Simulation summary

gaseous Se(iPr), name: isopropylselenium / ωB97M-V//ωB97X-D3(BJ) / selenium 4p content of the orbital vacated by vertical electron removal: 95 % / rms radius of the hole orbital for vertical ionization: 1.5 Å
rhombohedral Sn$_{3}$Sr [R-3m], r2SCAN structure / LAK + Boltzmann transport with a constant mean free path (remark: not checked against measurements) / orbital magnetoresistance with the field perpendicular to the current (three-axis average, field × mean free path = 100 T nm): 4.5 % / orbital magnetoresistance with the field perpendicular to the current (three-axis average, field × mean free path = 1000 T nm): 78 % / longitudinal orbital magnetoresistance Δρ/ρ at Bℓ = 100 T nm, averaged over three axes: 2.4 % / longitudinal orbital magnetoresistance Δρ/ρ at Bℓ = 1000 T nm, averaged over three axes: 33 %
interstitial hydrogen in amorphous InGaZnO$_{4}$, 168-atom sample no. 7 / HSE06 (relaxed in HSE06) + transition-state theory with r2SCAN prefactors (remark: a learned potential made the glass; the activation energy is too high, to judge by measurements) / log10 of the defect diffusion coefficient in cm²/s for charge state +1 at 100 °C: -17.3 / log10 of the defect diffusion coefficient in cm²/s for charge state +1 at 200 °C: -13.8 / log10 of the defect diffusion coefficient in cm²/s for charge state +1 at 300 °C: -11.6 / log10 of the defect diffusion coefficient in cm²/s for charge state +1 at 400 °C: -10.1
oxygen vacancy near the interface of (0001)-oriented Al$_{0.25}$Ga$_{0.75}$N with Al$_{2}$O$_{3}$, 3.2 Å into the amorphous Al2O3 from interface 2, the N face, (000-1), of Al0.25Ga0.75N against Al2O3, at a site bonded to 3 Al / HSE (remark: one site in one model; includes a wider rearrangement of the stack; not converged with the cell's size; a lower structure may be missing; this method missed its lab check) / thermodynamic charge transition level ε(+2/+1) referenced to the Al$_{0.25}$Ga$_{0.75}$N valence band maximum: 2.81 eV / depth of the (+2/+1) level below the Al$_{0.25}$Ga$_{0.75}$N conduction band minimum: 0.90 eV / trap energy E$_{T}$ − E$_{V}$ for the +2/+1 transition, with respect to the a-Al$_{2}$O$_{3}$ valence band: 3.59 eV / CTL (+2/+1) depth below the a-Al$_{2}$O$_{3}$ CBM: 1.85 eV
monoclinic hafnium oxide [P2$_{1}$/c], O-W pair ($\mathrm{O_{i}}$–$\mathrm{W_{Hf}}$), charge 0, atom: O with 1 W at 1.97 Å, 2 Hf at 2.22 to 2.28 Å and 4 O at 2.26 to 2.51 Å, part of the defect / PBEsol ΔSCF on r2SCAN geometries (remark: such values missed their lab check) / O 1s BE shift referenced to the mean over O sites in the pristine host: -0.44 eV
reaction Ti(cyclo[CCHCHCHCH])* → Ti* + cyclo[CCHCHCHCH]* on Si-terminated C54-TiSi2(111) precovered with 2.2 Ti(Cp) per nm², 1.82 nm² cell / rev-vdW-DF2 (remark: this method missed its lab check on clean surfaces' barriers; only an estimate, as no saddle converged) / forward barrier E$_{a}$,fwd, referenced to the adsorbed reactant: 2.06 eV
monoclinic Al$_{7}$GaN$_{8}$ [Cm], Sb replacing Al ($\mathrm{Sb_{Al}}$), an ordered alloy, on the 4b site with 4 N neighbours at a mean 1.89 Å / r²SCAN / Sb–N nearest-neighbour bond length for charge +2: 1.97 Å / magnitude of the Sb displacement from its lattice site for defect charge +2: 0.01 Å / Sb–N nearest-neighbour bond length for charge 0: 2.07 Å / magnitude of the Sb displacement from its lattice site for defect charge 0: 0.08 Å / Sb–N nearest-neighbour bond length for charge -1: 2.11 Å / magnitude of the Sb displacement from its lattice site for defect charge -1: 0.27 Å
gaseous SnOCl2, name: dichlorooxotin / binary-encounter-Bethe (BEB) theory on Hartree-Fock orbitals with an ωB97M-V threshold (remark: not checked against measurements) / total electron-impact ionization cross section Q$_{ion}$(12 eV): 0.164 Å² / total electron-impact ionization cross section Q$_{ion}$(15 eV): 1.03 Å² / total electron-impact ionization cross section Q$_{ion}$(20 eV): 3.59 Å² / total electron-impact ionization cross section Q$_{ion}$(30 eV): 7.08 Å² / total electron-impact ionization cross section Q$_{ion}$(50 eV): 9.96 Å² / total electron-impact ionization cross section Q$_{ion}$(70 eV): 10.6 Å²